Calculated properties

Calculations on the Au_{Hf} defect in m-hafnium oxide (net spin 1 μB at charge +2 and 0 μB at charge +1) with HISS (remark: the host also self-traps holes; such values missed their lab check) yield a vertical optical transition energy for hole ionization at q = +2 of 2.09 eV.
Calculations on the Si_{Zr} defect in monoclinic zirconia (No. 14) (net spin 1 μB at charge -1 and 0 μB at charge -2) with HISS (remark: a lower electronic state was found; such values missed their lab check) yield a vertical photoionization energy for electron emission from charge state -2 of 1.79 eV.
Calculations on a Te_{Si}-Au_{Si} pair in c-silicon (net spin 1 μB at charge 0 and 0 μB at charge -1) with r2SCAN (remark: such energies were too low in their lab check) yield a vertical photoionization energy for electron emission from charge state -1 of 0.17 eV and a vertical emission energy for recombination of a valence band hole with the defect in charge state -1 of 0.61 eV.
Calculations on Ge on Si's site in beta-Si3N4 (P63/m) (net spin 1 μB at charge -1 and 0 μB at charge -2) with HISS (remark: one charge is never the lowest (negative U); it has rearranged away from the named sites; such values missed their lab check) yield a vertical photoionization energy for electron emission from charge state -2 of 4.08 eV and a vertical emission energy for recombination of a valence band hole with the defect in charge state -2 of 2.55 eV.
With r2SCAN, we obtain for the Os_{Si} defect in alpha-quartz silica (net spin 2 μB at charge -2 and 3 μB at charge -3) (remark: a lower electronic state was found; an unsure charge correction; such energies were too low in their lab check) a vertical photoionization energy for electron emission from charge state -3 of 1.59 eV and a vertical emission energy for recombination of a valence band hole with the defect in charge state -3 of 5.02 eV.